Computed values

When Au$_{2}$Ag$_{3}$Pd$_{2}$ (C2/m) is calculated with r2SCAN meta-GGA, the average interband dielectric loss factor ε″ over the 800–2500 nm band is 23.
When In$_{2}$Pt$_{2}$Sc (Pmmn) is calculated with r2SCAN meta-GGA, the reflectance at 450 nm is 45 %, the reflectance at 550 nm is 52 %, the reflectance at 633 nm is 51 % and the reflectance at 650 nm is 51 %.
We ran r2SCAN meta-GGA on VKTeO$_{5}$ (P2$_{1}$/c) and found that its abs(C$_{Q}$) for V is 4.16 MHz, its highest nuclear quadrupole resonance frequency of vanadium is 0.796 MHz, its V$_{zz}$ at the Te nucleus is -49.7 ×10²¹ V/m² and its EFG asymmetry parameter η at the Te site is 0.38.
We ran r2SCAN+rVV10 on Ba2AgAuP2 (P-6m2) and found that its interband ε$_{2}$ at 3 eV is 9.8 and its interband ε$_{2}$ at 5 eV is 7.0.
When PtTaSe$_{5}$ (Cmcm) is calculated with r2SCAN+rVV10, the real permittivity ε′ at 633 nm is 6.1 and the imaginary relative permittivity (2nk) at 633 nm is 12.
We ran r2SCAN meta-GGA on MgSc$_{2}$H$_{2}$ (I4/mmm) and found that its bandwidth of hyperbolic dispersion is 0.00 eV and its average interband dielectric loss factor ε″ over the 800–2500 nm band is 17.
When C$_{8}$H$_{10}$K$_{2}$N$_{2}$Zn (C2/c) is calculated with r2SCAN+rVV10, the energy offset between the first and second valence bands is 0.16 eV.
We ran r2SCAN+U on FeRbF$_{4}$ (P4/mmm) and found that its ∂E$_{g}$/∂p is -18.2 meV/GPa, its calculated dE_g/d ln V is 0.96 eV, its calculated rate of change of the minimum vertical gap with the natural logarithm of volume is 0.97 eV, its d(log moment)/d(log volume) is 0.04 and its incompressibility K is 52.8 GPa.
When Sn$_{4}$PtNi$_{2}$ (R$\bar{3}$m) is calculated with r2SCAN meta-GGA, the density of states at the Fermi energy including spin-orbit interaction is 0.31 per eV per atom.
We ran HSE06 hybrid DFT on Ni$_{12}$La$_{18}$O$_{41}$ (Cm) and found that its highest Ni on-site moment magnitude within atom-centered spheres is 1.64 Bohr magnetons and its highest O on-site moment magnitude within atom-centered spheres is 0.12 Bohr magnetons.
We ran r2SCAN meta-GGA on Sc$_{6}$P$_{2}$OS$_{3}$ (C2/m) and found that its reflectance trough wavelength is 550 nm and its R at the reflectance dip is 18 %.
We ran r2SCAN+U+rVV10 on AcMnTlBr$_{6}$ (P$\bar{3}$1c) and found that its unsigned on-site spin magnetic moment (Mn, w/ SOC) is 4.57 Bohr magnetons.